monoclinic MgZnGa2Al2Te2Se6 (P2) / HSE / calculated band gap: 2.4 eV